We ran PBE0-D3(BJ) on r2SCAN+rVV10 geometries on one NO molecule in glassy SiO2 of low density (at one cell's bottleneck, in a ring of 9 Si and 9 O atoms, centred 2.59 Å from the nearest atom of the undisturbed glass, closest contact O to O 2.72 Å) (remark: not checked against measurements; the glass is a bond-switching model; the search can miss sites where the gas takes an electron or reacts) and found that its barrier to permeation (highest point of the easiest path through the glass, relative to the free gas) is -0.07 eV and its barrier to diffusion (highest point of the easiest path through the glass, relative to the lowest site) is 0.18 eV.

We ran LAK ΔSCF on r2SCAN geometries on an O atom (neighbours Ga at 1.88 Å (which has 4 O), Zn at 1.99 Å (4 O), Zn at 2.01 Å (4 O), Zn at 2.02 Å (4 O); 2.99 Å from the defect) at an O vacancy holding one H (charge +1; as H on metal; the missing O was bonded to 2 Ga and 1 Zn; nearest metals Ga at 1.8 Å, Zn at 2.2 Å, Ga at 2.9 Å, Zn at 3.1 Å and Zn at 3.2 Å) in In-Ga-Zn oxide (amorphous, 1:1:2 metal atomic ratio) (remark: not checked against measurements; a learned potential made the glass; includes a lasting rearrangement of the glass; without the cell's charged background, about 0.2 eV higher per unit of positive charge) and found that its core-level O 1s binding-energy shift (relative to its element's mean in the defect-free film) is 1.16 eV.

When gallium on the silicon site near the interface of SiO2 on polar-face Al0.25Ga0.75N (6.0 Å into the amorphous SiO2 from interface 1, the metal face, (0001), of Al0.25Ga0.75N against SiO2, at a site bonded to 4 O) is calculated with HSE06 (remark: one site in one model), the net spin moment (charge state -1) is 0.00 μB, the length of the Ga atom's shortest bond, to O (charge state -1) is 1.757 Å and the intrinsic atomic orbital (IAO) charge of the Ga atom (charge state -1) is 1.25 e.

When a surface O atom (bonded to H and Si, and to Al of the adsorbate; donating an H bond to N; 0.1 Å below the adsorbate-free surface's top heavy atom) beside intact adsorbed AlMe2(OiPr) on (0001) face of beta-Si3N4 bearing 6.0 OH and 6.0 NH species per square nanometre (coverage 0.67 per nm²) is calculated with HSE06 ΔSCF on r2SCAN+rVV10 geometries (remark: its lab check passed, but had no case like this; the surface is metastable, as it has a lower form), the core-level O 1s binding energy (from the vacuum level of the adsorbate-free surface, calibrated to one measured line) is 538.32 eV.

We ran DD-r2SCAN on a substitutional P impurity at the C site paired with the C self-interstitial in 4H-SiC (P6_3mc) (on the quasi-cubic site of C, net spin 0 μB at charge +3 and 1 μB at charge +2, in a metastable form at charge +3) (remark: it has rearranged away from the named sites; the pair isn't bound at some charges; such values missed their lab check) and found that its vertical emission energy if radiative (electron capture at charge +3) is 2.28 eV and its vertical photoionization energy (hole release from charge +3) is 1.22 eV.

When a C atom (bonded to 2 C and N) of intact adsorbed aniline on hydroxylated (1-102) surface of α-Al2O3 with OH coverages of 4.1 nm⁻² (terminal) and 4.1 nm⁻² (bridging) (coverage 0.82 per nm²) is calculated with r2SCAN+rVV10, the bond length C-C is 1.39 Å, the bond length C-N is 1.43 Å and the height above the adsorbate-free surface's top heavy atom is 1.3 Å.

When a substitutional Sr impurity at the Zr site paired with interstitial H in baddeleyite (ZrO2) (in its lowest form at each charge) is calculated with HSE06 (remark: the pair may not be bound; not checked against measurements), the lowest principal value of the elastic dipole (positive if it expands the crystal) (charge -3, Fermi level at the valence band top) is 12.0 eV, the middle principal value of the elastic dipole (positive if it expands the crystal) (charge -3, Fermi level at the valence band top) is 18.5 eV and the highest principal value of the elastic dipole (positive if it expands the crystal) (charge -3, Fermi level at the valence band top) is 28.6 eV.

When a substitutional La impurity at the Hf site paired with a substitutional Nb impurity at the Hf site in monoclinic HfO2 (charge +1, spin 1/2, about C1 symmetry, nucleus: Nb with 7 O at 1.87 to 2.27 Å, part of the defect, 4.62 Å from the atom with the most spin) is calculated with HSE06 (remark: not checked against measurements; the sign means little, as η is near 1), the quadrupole coupling eQVzz/h of ⁹³Nb is 73.5 MHz and the field-gradient asymmetry η is 0.92.

When an In atom (bonded to 6 O; to 5 O without the defect; 2.66 Å from the defect) at an O vacancy (charge 0; the missing O was bonded to 1 In and 2 Ga; nearest metals Ga at 1.5 Å, Ga at 1.7 Å, In at 2.7 Å, Ga at 3.3 Å and Zn at 3.6 Å) in In-Ga-Zn oxide (amorphous, 3:2:1 metal atomic ratio) is calculated with r²SCAN (remark: not checked against measurements; a learned potential made the glass; with the core hole its sign may differ), the initial-state In 1s binding-energy shift (relative to its element's mean in the defect-free film) is 0.25 eV and the initial-state In 1s binding-energy shift (relative to the same atom without the defect) is 0.07 eV.

When TaAl3 (I4/mmm) (D022 structure, in compression along [100], other stresses relaxed) is calculated with r²SCAN, the shortest Ta-Al distance (among the unstrained crystal's neighbours, at the highest stress) is 2.65 Å, the longest Ta-Al distance (among the unstrained crystal's neighbours, at the highest stress) is 2.99 Å, the shortest Al-Al distance (among the unstrained crystal's neighbours, at the highest stress) is 2.65 Å and the longest Al-Al distance (among the unstrained crystal's neighbours, at the highest stress) is 2.98 Å.

We ran HSE06 on interstitial oxygen in low-density amorphous InGaZnO4 (5.53 g/cm³) (at a site where it rests at charge 0 as a peroxide ion, with O bonded to Ga at 1.86 Å, and O bonded to Zn at 2.12 Å, Zn at 2.14 Å, In at 2.22 Å, Fermi level at the conduction band minimum, against ½O2) (remark: a learned potential made the glass; not checked against measurements, and a related check on crystals missed; a single hole may be bound too weakly; one site in one model) and found that its formation energy (charge -1) is -0.04 eV.

When a substitutional Sn impurity paired with interstitial Cu in diamond cubic Si (Fd-3m) (charge 0, spin 1/2, about C2v symmetry, nucleus: Si with 3 Si at 2.34 to 2.37 Å, 1 Cu at 2.44 Å and 1 Sn at 2.59 Å, 2.44 Å from the atom with the most spin, mean of 2 alike) is calculated with HSE06 (remark: probably depends on the cell's size; the isotropic part lacks core polarization), the isotropic ²⁹Si hyperfine coupling a is -28.6 MHz and the axial ²⁹Si hyperfine coupling b (A∥ = a + 2b) is 0.34 MHz.